DFT results

When the Ag_{i} defect in HZO (HfZrO4) (P2_1) (atomically ordered alloy) is calculated with r2SCAN meta-GGA, the Bader charge of the Ag atom in charge state +3 is 1.06 e, the Bader charge of the Ag atom in charge state +2 is 0.81 e and the Bader charge of the Ag atom in charge state +1 is 0.53 e. When the Ag_{B} defect in c-boron phosphide is calculated with r2SCAN meta-GGA (remark: this charge state isn't settled), the Bader charge of the Ag atom in charge state +2 is 0.11 e. We ran r2SCAN meta-GGA on the Ag_{i} defect in Aurivillius-phase strontium bismuth tantalate (Cmc2_1) and found that its Bader charge of the Ag atom in charge state +3 is 1.05 e, its Bader charge of the Ag atom in charge state +2 is 0.81 e and its Bader charge of the Ag atom in charge state +1 is 0.54 e.